DFT results

La5Pb3Br (lanthanum lead bromide) (P63/mcm) by DFT (PBEsol) -> wavenumber of the lowest-lying optical phonon at the Brillouin zone centre (negative if imaginary) 35.14 cm^-1
Sc2Al3B3N8 (Pm) by r2SCANh -> computed lowest direct bandgap 3.392 eV